First-principles data

## free-standing (100) slab of tetragonal (P42/nmc) HfO2 with 12 cation layers, indices based on a 3.6 × 3.6 × 5.2 Å unit cell, bare surfaces
r²SCAN+rVV10 results
remark: not checked against measurements; it may have no barrier to the lower form; only metastable
avg. O bond length (O CN = 3, lower-E_vac side): 2.14 Å
average Bader charge of O bonded to 3 cations at the surface with the lower vacuum level: -1.31 e

## a free-standing (111) film of 5 cation layers cut from polar orthorhombic (Pca21) ZrO2, polar axis c, with 2 H2O taken up on each face and 1 × (H⁺ taken off on the positive face and H⁺ added on the negative face) per 46 Å² cell
r²SCAN+rVV10 results
remark: not checked against measurements
average bond length d_avg of O coordinated to 3 metal atoms at the surface with negative polarization charge: 2.14 Å
⟨q_Bader⟩ of O bound to 3 cations at the P− face: -1.33 e
average bond length d_avg of O coordinated to 4 metal atoms at the surface with negative polarization charge: 2.19 Å
⟨q_Bader⟩ of O bound to 4 cations at the P− face: -1.35 e
average bond length of OH coordinated to 1 cation on the negatively polarized surface: 2.08 Å
average Bader charge qB of OH attached to 1 cation on the negatively polarised face: -0.69 e

## a free-standing (101) film of 8 cation layers cut from polar orthorhombic (Pca21) Hf0.5Zr0.5O2, polar axis c, Hf and Zr in alternate planes, with 3 × (O replaced by NH) on each face per 37 Å² cell
r²SCAN+rVV10 results
remark: not checked against measurements; it may have no barrier to the lower form; only metastable
average bond length d_avg of O coordinated to 3 metal atoms at the surface with negative polarization charge: 2.08 Å
⟨q_Bader⟩ of O bound to 3 cations at the P− face: -1.31 e

## wurtzite ZnO (10-10) slab model (space group P63mc, 6 cation layers, no substrate), lattice relaxed parallel to the surface, original as-cut areas, both faces bare
r²SCAN+rVV10 results
remark: not checked against measurements
average bond length of 3-fold coordinated surface O: 1.89 Å
mean Bader charge of 3-coordinate oxygen at the surface: -1.22 e
average bond length of 4-fold coordinated surface O: 1.96 Å
mean Bader charge of 4-coordinate oxygen at the surface: -1.25 e